Q: What does r²SCAN+rVV10 give for a surface W atom (bonded to H and 10 W, and to 2 C of the adsorbate; 0.1 Å above the adsorbate-free surface's top heavy atom) beside reacted GaEt3 (split into C4H10Ga (on W) and C2H5 (on W)) on uncovered (110) face of tungsten (coverage 0.88 per nm²) (remark: other products may be lower)?
A: The d(W–H) is 2.02 Å, the shortest W–W bond length is 2.74 Å, the W-W bond length (max) is 3.19 Å, the shortest W–C bond length to the adsorbate is 2.34 Å and the length of the longest tungsten–carbon bond to the adsorbed species is 2.51 Å.